Computed values

r²SCAN gives the (1 0 0) ordered W0.25Mo0.75 surface (P4/mmm, No. 123) (terminated by 2 Mo, with WMo beneath and, on the other side, WMo-terminated, with 2 Mo beneath) a mean surface energy of 3.73 J/m² and a mean tensile surface stress averaged over directions of 2.6 N/m.

r²SCAN gives the (2 1 1) ReAl12 surface (Im-3, No. 204) (terminated by 2 Al, with Al beneath and, on the other side, Al-terminated, with Al, Al and Al beneath) a mean surface energy of 1.39 J/m² and a mean tensile surface stress averaged over directions of 1.3 N/m.

r2SCAN+rVV10 gives the (120) surface of Ga(NH3)F3 (Aem2) (ending in half a plane of H4F2 over N) a mean surface energy of 0.69 J/m², a filled surface states above valence top of 0.78 eV and a mean tensile surface stress averaged over directions of 0.1 N/m.

r2SCAN+rVV10 predicts that the (1 1 -1) Ag2GeTe3 surface (Cc, No. 9) (terminated by half a layer of Ag, with Ag and Te beneath and, on the other side, terminated by half a layer of Ag, with Te beneath) has a mean surface energy of 0.43 J/m² and a mean tensile surface stress averaged over directions of 0.5 N/m.

r²SCAN predicts that the (001) surface of Ba2DyCu3O7 (Pmmm) (ending in Ba over O and, on the other side, ending in Cu over 2 O) has a mean surface energy of 0.77 J/m² and a mean tensile surface stress averaged over directions of 1.6 N/m.

r²SCAN gives the (1 0 -1) Ba2In2O5 surface (C2/c, No. 15) (In2O3-terminated, with Ba2O2 beneath and, on the other side, Ba2O2-terminated, with In2O3 beneath) a mean surface energy of 0.83 J/m² and a mean tensile surface stress averaged over directions of 1.3 N/m.

r²SCAN gives the (0001) Fe6Si surface (R-3m, No. 166) (Si-terminated, with Fe beneath and, on the other side, Fe-terminated, with Fe, Fe, Fe and Fe beneath) a mean surface energy of 2.45 J/m² and a mean tensile surface stress averaged over directions of 0.9 N/m.

r²SCAN gives the (101) surface of Ag2AuSiS4 (I-42m) (ending in half a plane of Au over S) a mean surface energy of 0.22 J/m² and a mean tensile surface stress averaged over directions of -0.1 N/m.